Computed values

formula	space group	case	functional	remark	result
IrK2Cl2Br4(001) slab	C2/m, No. 12	thickness t = 17.5 Å	HSE06	-	ionization potential 6.56 eV
Zr2VS4Te2	-	Bi substituting for Te (next to 2 V and 1 Zr) in a sheet, 1 in 6	HSE06	-	DOS near E$_F$ (about ±0.4 eV) 0.096 states/eV per atom; spin polarisation in the vicinity of the Fermi level 10.28 %; total magnetic moment per cell 4.745 μ_B; largest atomic spin magnetic moment 1.809 μ_B
intermetallic BaMgGa$_3$	I$\bar{4}$m2	-	HSE06	-	DOS near E$_F$ (about ±0.4 eV) 0.287 states/eV per atom
Ag$_2$Al$_2$SSe$_3$	C2	-	evGW0@r²SCAN	-	computed minimum direct band gap 2.775 eV
Ti3Ru2Sn3	P-62m	-	MACE-MPA-0 (machine-learned potential)	-	ΔE$_f$ -0.40 eV/atom
ordered PbSe$_{0.8}$Te$_{0.2}$ (100)	Immm	8.7 Å slab	r2SCAN	-	computed energy gap 1.04 eV
intermetallic Ca$_2$Zn$_3$Al	Cm	-	PBEsol	-	mean atomic volume 20.6 A^3/atom
InAlBP3	Imm2	(010) surface, 9.2 Å film	HSE06	-	ionization potential 5.04 eV
intermetallic Hf$_3$Fe$_4$In	C2/m	-	PBEsol	-	mean atomic volume 14.7 A^3/atom
Mg2Zn5Te7	Imm2	Al substituting for Zn (site 2 of 3), 1 in 10	r2SCAN	-	unit-cell parameter a 4.488 Å; b 30.72 Å; lattice parameter c 6.165 Å; average distance from the dopant site to its 4 nearest neighbors 2.687 Å; change in average atomic volume 1.147 %
ordered ScP$_{0.5}$As$_{0.5}$	P4/mmm	neutral Li at an interstitial site, pure-element reservoirs, 32-atom supercell	HSE06	doubtful: it includes the strain energy of another functional's geometry	formation energy 0.59 eV
In$_2$Al$_4$As$_3$Sb$_3$	P1	P substitutional on As (next to 3 Al and 1 In), 1/6 substitution	mBEEF	doubtful: it includes the strain energy of another functional's geometry	substitutional energy 0.08 eV
SrCaAg	C2/m	-	PBEsol+D3(BJ)	doubtful: it includes the strain energy of another functional's geometry	ΔE$_f$ -0.14 eV/atom
intermetallic Zr$_2$TiAu	P4/mmm	neutral Zr vacancy, 32-atom host supercell	r2SCAN	-	average displacement of first-nearest-neighbor atoms away from the defect site 0.017 Å; maximum host-atom displacement 0.192 Å
LaYSbO2	I4mm	(100) surface, 9.8 Å film	HSE06	-	DOS near E$_F$ (about ±0.2 eV) 0.153 states/eV per atom
intermetallic Sr$_3$LaPt$_8$	Cm	-	MGGAC	-	DOS near E$_F$ (about ±0.4 eV) 0.559 states/eV per atom
intermetallic CaSn$_2$Bi$_2$ (001)	Cmcm	6.9 Å slab	r2SCAN	-	work function φ 3.75 eV
Rb3K3Cd6AsP5	P31m	-	PBEsol	-	mean atomic volume 28.4 A^3/atom
intermetallic BaYPt$_2$ (110)	P4/mmm	7.5 Å slab	HSE06	doubtful: it includes the strain energy of another functional's geometry	surface energy 0.70 J/m2
ordered Ta$_{1.5}$Nb$_{0.5}$O$_5$	P1	neutral O vacancy (site 8 of 10), pure-element reservoirs, 28-atom supercell	LDA	doubtful: it includes the strain energy of another functional's geometry	formation energy 6.94 eV
IrPS$_3$Se	C2/m	-	r²SCAN+D3(BJ)-ATM+SOC	doubtful: it includes the strain energy of another functional's geometry	ΔE$_f$ -0.42 eV/atom
intermetallic ScZr$_4$Ni$_5$Sn$_5$	R3m	neutral Sn vacancy (site 3 of 5), pure-element reservoirs, 45-atom supercell	r²SCAN+rVV10	-	formation energy 5.05 eV
InNbO$_3$ (indium niobium oxide)	-	neutral In vacancy in a sheet, 30-atom host supercell	MS0	-	ionization potential 5.69 eV
Tl$_2$Cu$_2$HfS$_4$ (thallium copper hafnium sulfide)	C2/m	(010) slab, 7.4 Å slab	PBEsol	-	surface energy 0.50 J/m2